First-principles data

According to r2SCAN + SOC, CdP4 [P21/c] (remark: The undoped crystal's own electrons and holes change the coefficient by 10 μV/K or more up to 10¹⁹ per cm³ at 900 K, and the second set's often at heavier doping and lower temperature too. Those values hang on the gap, and on giving electrons and holes the same relaxation time. r2SCAN usually makes a gap too narrow. HSE06 gives these bands a gap of 1.03 eV) has an intrinsic thermopower at 300 K of 367 μV K⁻¹, an intrinsic thermopower at 600 K of 186 μV K⁻¹ and an intrinsic thermopower at 900 K of 135 μV K⁻¹.

According to r2SCAN + SOC, InS2Tl-III [P63/mmc, #194] (remark: The undoped crystal's own electrons and holes change the coefficient by 10 μV/K or more up to 10¹⁸ per cm³ at 600 K and up to 10¹⁹ at 900 K, and the second set's often at heavier doping and lower temperature too. Those values hang on the gap, and on giving electrons and holes the same relaxation time. r2SCAN usually makes a gap too narrow. HSE06 gives these bands a gap of 0.82 eV) has a S_a (undoped, 300 K) of -765 μV K⁻¹, a S_a (undoped, 600 K) of -408 μV K⁻¹, a S_a (undoped, 900 K) of -290 μV K⁻¹, an undoped c-axis Seebeck coefficient at 300 K of 491 μV K⁻¹, an undoped c-axis Seebeck coefficient at 600 K of 274 μV K⁻¹ and an undoped c-axis Seebeck coefficient at 900 K of 205 μV K⁻¹.

At the r2SCAN + SOC level, stannite Cu2MgSe4Sn (remark: The undoped crystal's own electrons and holes change the coefficient by 10 μV/K or more up to 10¹⁸ per cm³ at 300 K, up to 10¹⁹ at 600 K and up to 10²⁰ at 900 K, and the second set's often at heavier doping and lower temperature too. Those values, of which some even have their sign reversed, hang on the gap, and on giving electrons and holes the same relaxation time. r2SCAN usually makes a gap too narrow. HSE06 gives these bands a gap of 0.91 eV) shows a S_a (undoped, 300 K) of -249 μV K⁻¹, a S_a (undoped, 600 K) of -112 μV K⁻¹, a S_a (undoped, 900 K) of -74 μV K⁻¹, an undoped c-axis Seebeck coefficient at 300 K of -278 μV K⁻¹, an undoped c-axis Seebeck coefficient at 600 K of -140 μV K⁻¹ and an undoped c-axis Seebeck coefficient at 900 K of -98 μV K⁻¹.

At the r2SCAN + SOC level, monoclinic Cu2S3Si shows an intrinsic thermopower at 900 K of -336 μV K⁻¹.